Simulation summary

Calculations on an In atom (neighbours O at 2.11, 2.13, 2.19, 2.41 and 2.41 Å; H at 1.92 Å; nearest metal Ga at 2.97 Å; 1.92 Å from the defect) at an O vacancy holding two H (charge 0; as two H on metals; the missing O was bonded to 2 In and 2 Zn; nearest metals Zn at 2.1 Å, In at 2.2 Å, Zn at 2.6 Å, In at 3.2 Å and Ga at 3.4 Å) in low-density amorphous structure of InGaZnO4 at 5.24 grams per cubic centimetre with r2SCAN (remark: such values missed their lab check, which had only other elements; a learned potential made the glass; includes a lasting rearrangement of the glass; the sign means little, as η is near 1) yield a ¹¹⁵In NQCC (C_Q) of 215 MHz and an EFG asymmetry parameter η of 0.97.
With LAK on r2SCAN geometries, we obtain for an In atom (with a share of the trapped electrons; neighbours O at 2.07, 2.12, 2.32 and 2.51 Å; nearest metal In at 2.74 Å; 2.64 Å from the defect) at interstitial H (charge -1; as a hydroxyl; nearest metals In at 2.6 Å, Ga at 2.7 Å, In at 2.8 Å, In at 2.9 Å and In at 2.9 Å) in In-Ga-Zn oxide (amorphous, 2:2:1 metal atomic ratio) (remark: such values missed their lab check, which had only other elements; a learned potential made the glass; the structure isn't a minimum in HSE06; metals trap two of the electrons, and in HSE06 such forms are almost never as stable as charge +1; includes a lasting rearrangement of the glass) a ¹¹⁵In NQCC (C_Q) of -481 MHz and an EFG asymmetry parameter η of 0.34.
With HSE06 on r2SCAN geometries, we obtain for an In atom (bonded to 5 O; to 6 O without the defect; 2.63 Å from the defect) at an O vacancy (charge +2; the missing O was bonded to 3 In and 1 Zn; nearest metals In at 2.5 Å, In at 2.5 Å, In at 2.6 Å, Zn at 2.7 Å and In at 3.3 Å) in In-Ga-Zn oxide (amorphous, 10:1:1 metal atomic ratio) (remark: such values missed their lab check, which had only other elements; a learned potential made the glass) a ¹¹⁵In NQCC (C_Q) of 279 MHz.
Calculations on an In atom (bonded to 5 O at 2.05 to 2.20 Å) in non-crystalline In-Ga oxide of metal composition In:Ga = 1:2 (defect-free quenched configuration #2) with HSE06 on r2SCAN geometries (remark: such values missed their lab check, which had only other elements; a learned potential made the glass) yield a ¹¹⁵In NQCC (C_Q) of -264 MHz.
Calculations on an In atom (bonded to 5 O at 2.10 to 2.24 Å) in non-crystalline In-Ga oxide of metal composition In:Ga = 3:1 (defect-free quenched configuration #2) with r2SCAN (remark: such values missed their lab check, which had only other elements; a learned potential made the glass) yield a ¹¹⁵In NQCC (C_Q) of 270 MHz and an EFG asymmetry parameter η of 0.48.
Calculations on an In atom (bonded to 5 O at 2.03 to 2.28 Å) in In-Ga-Zn oxide (amorphous, 2:1:2 metal atomic ratio) (defect-free quenched configuration #4) with r2SCAN (remark: such values missed their lab check, which had only other elements; a learned potential made the glass) yield a ¹¹⁵In NQCC (C_Q) of -369 MHz and an EFG asymmetry parameter η of 0.60.
With LAK on r2SCAN geometries, we obtain for an In atom (bonded to 6 O; 2.65 Å from the defect) at interstitial H (charge +1; as a hydroxyl; nearest metals In at 2.6 Å, In at 2.7 Å, Ga at 2.9 Å, In at 3.0 Å and Ga at 3.1 Å) in amorphous In-Ga-Zn oxide (In:Ga:Zn = 3:1:2) (remark: such values missed their lab check, which had only other elements; a learned potential made the glass) a ¹¹⁵In NQCC (C_Q) of -95 MHz.
Calculations on an In atom (with a share of the trapped electrons; neighbours O at 2.13, 2.23, 2.29, 2.31 and 2.50 Å; nearest metal In at 2.98 Å; 1.99 Å from the defect) at an O vacancy (charge 0; the missing O was bonded to 2 In, 1 Ga and 1 Zn; nearest metals In at 1.6 Å, In at 2.0 Å, Zn at 2.5 Å, Ga at 2.8 Å and Zn at 3.6 Å) in In-Ga-Zn oxide (amorphous, 5:1:3 metal atomic ratio) with r2SCAN (remark: such values missed their lab check, which had only other elements; a learned potential made the glass) yield a ¹¹⁵In NQCC (C_Q) of 158 MHz and an EFG asymmetry parameter η of 0.54.
Calculations on an In atom (bonded to 5 O; 3.63 Å from the defect) at interstitial H (charge -1; as a hydroxyl; nearest metals Zn at 2.0 Å, Zn at 2.2 Å, Zn at 2.6 Å, In at 2.6 Å and Zn at 2.7 Å) in non-crystalline In-Zn oxide of metal composition In:Zn = 1:3 with LAK on r2SCAN geometries (remark: such values missed their lab check, which had only other elements; a learned potential made the glass; it may ionize in a larger cell; metals trap two of the electrons, and in HSE06 such forms are almost never as stable as charge +1) yield a ¹¹⁵In NQCC (C_Q) of 239 MHz.
With r2SCAN, we obtain for an In atom (with a share of the trapped electrons; neighbours O at 2.12, 2.24, 2.30, 2.47 and 2.52 Å; nearest metal In at 3.07 Å; 2.64 Å from the defect) at interstitial H (charge -1; as a hydroxyl; nearest metals In at 2.3 Å, Zn at 2.5 Å, In at 2.6 Å, Zn at 2.8 Å and In at 2.9 Å) in In-Ga-Zn oxide (amorphous, 4:2:3 metal atomic ratio) (remark: such values missed their lab check, which had only other elements; a learned potential made the glass; metals trap two of the electrons, and in HSE06 such forms are almost never as stable as charge +1; includes a lasting rearrangement of the glass) a ¹¹⁵In NQCC (C_Q) of -253 MHz and an EFG asymmetry parameter η of 0.22.
Calculations on an In atom (bonded to 5 O and 1 H; to 6 O without the defect; 1.96 Å from the defect) at interstitial H (charge -1; as H on metal; nearest metals In at 1.9 Å, In at 2.0 Å, Ga at 2.6 Å, In at 2.9 Å and Ga at 3.4 Å) in non-crystalline In-Ga oxide of metal composition In:Ga = 1:1 with r2SCAN (remark: such values missed their lab check, which had only other elements; a learned potential made the glass; usually not the lowest form at this charge; includes a lasting rearrangement of the glass) yield a ¹¹⁵In NQCC (C_Q) of 137 MHz and an EFG asymmetry parameter η of 0.33.
With r2SCAN, we obtain for an In atom (bonded to 6 O at 2.13 to 2.36 Å) in In-Ga-Zn oxide (amorphous, 5:1:6 metal atomic ratio) (defect-free quenched configuration #4) (remark: such values missed their lab check, which had only other elements; a learned potential made the glass) a ¹¹⁵In NQCC (C_Q) of 215 MHz and an EFG asymmetry parameter η of 0.88.
Calculations on an In atom (bonded to 5 O; 2.72 Å from the defect) at an O vacancy holding two H (charge +2; as one H on metal and a hydroxyl; the missing O was bonded to 3 In and 1 Zn; nearest metals Zn at 1.9 Å, In at 2.1 Å, In at 2.2 Å, In at 2.4 Å and In at 3.6 Å) in In-Ga-Zn oxide (amorphous, 4:1:1 metal atomic ratio) with r2SCAN (remark: such values missed their lab check, which had only other elements; a learned potential made the glass) yield a ¹¹⁵In NQCC (C_Q) of 319 MHz and an EFG asymmetry parameter η of 0.86.
Calculations on an In atom (bonded to 5 O; 2.41 Å from the defect) at interstitial H (charge -1; as a hydroxyl; nearest metals In at 2.4 Å, In at 2.6 Å, Zn at 2.6 Å, In at 2.6 Å and In at 3.3 Å) in In-Ga-Zn oxide (amorphous, 2:1:1 metal atomic ratio) with HSE06 on r2SCAN geometries (remark: such values missed their lab check, which had only other elements; a learned potential made the glass; it may ionize in a larger cell; metals trap two of the electrons, and in HSE06 such forms are almost never as stable as charge +1) yield a ¹¹⁵In NQCC (C_Q) of 398 MHz.
Calculations on an In atom (bonded to 6 O; 3.60 Å from the defect) at an O vacancy (charge +2; the missing O was bonded to 4 Zn; nearest metals Zn at 1.9 Å, Zn at 2.3 Å, Zn at 2.3 Å, Zn at 2.6 Å and Zn at 3.1 Å) in amorphous In-Zn oxide (In:Zn = 1:5) with r2SCAN (remark: such values missed their lab check, which had only other elements; a learned potential made the glass) yield a ¹¹⁵In NQCC (C_Q) of 110 MHz and an EFG asymmetry parameter η of 0.80.
Calculations on an In atom (bonded to 4 O; 3.27 Å from the defect) at an O vacancy (charge +2; the missing O was bonded to 3 In; nearest metals In at 2.2 Å, In at 2.4 Å, In at 2.6 Å, In at 3.2 Å and Zn at 3.3 Å) in amorphous In-Zn oxide (In:Zn = 2:1) with HSE06 on r2SCAN geometries (remark: such values missed their lab check, which had only other elements; a learned potential made the glass) yield a ¹¹⁵In NQCC (C_Q) of -250 MHz.